Computed values

KInAs [P-1] by PBEsol (remark: doubtful: it relaxed to a cell whose proportions differ from the given one's by over 8%) → theoretical band gap 0.38 eV
GaCuV2 (010) surface [P21/m, #11], slab thickness = 6.2 Å by r2SCAN+rVV10 → theoretical band gap 0.00 eV
Pt2Nb3Zr3 [R32, #155] by r2SCAN → E_f -0.55 eV per atom
In2Sc3Y3N8 [P2/m, #10] by r2SCAN → incompressibility 186 GPa
ordered GeSe0.25Te0.75 [Cm, #8], neutral missing Te atom (v_Te) (site 2 of 2), 24-atom supercell by r2SCAN → mean outward NN displacement Δr around the defect -0.419 Å, max. displacement of host atoms 2.050 Å
CsRbCd2P2 [P-3m1], Ge substituting for P, 1 in 8 by r2SCAN+rVV10 → substitution energy E_sub 1.55 eV
SnNbS3Se [Pm, #6] by HSE06 → theoretical band gap 0.00 eV
K2CuCoH6 [P-3m1], (11-20) surface, 5.6 Å film by HSE06 → theoretical minimum direct band gap 2.986 eV
Pt4ZrS5Se5 [Cm, #8], 2D sheet, 1L by HISS+SOC → theoretical minimum direct band gap 2.170 eV
Y8Si3Te3Se [R-3m], neutral Se-on-Si antisite, 30-atom cell, from the pure elements by r2SCAN+D3(BJ)-ATM → E_f -2.32 eV
Ga2RhSc3 (110) surface [P4/mmm, #123], slab thickness = 9.3 Å by HSE06 → electron work function 3.91 eV
Pb4AsSbBr2 [P2/m, #10], I incorporated on the Br sublattice (I_Br) (site 2 of 2), 1/8 substitution by rSCAN → theoretical energy gap between occupied and unoccupied states 0.000 eV
BiSbSeTe2 [Cm] by rVV10 (remark: without LO-TO splitting) → highest phonon wavenumber at q = 0 (without LO–TO splitting) 157 cm^-1
Cr4V3 [R-3, #148], Sn incorporated on the vanadium sublattice (Sn_V), 1/12 substitution by PBEsol → N(E) within ~0.4 eV of E_F 0.901 states/eV per atom
Ca5Ge3 [I4/mcm], Sb substituting for Ge (8-fold site), 1 in 12 by AM05 → N(E) within ~0.4 eV of E_F 0.393 states/eV per atom
ordered GaP0.5As0.5, (010) thin film, film thickness ca. 14 Å, Miller–Bravais indices {11-20} in the underlying hexagonal lattice by HSE06 → electron affinity (EA) 4.14 eV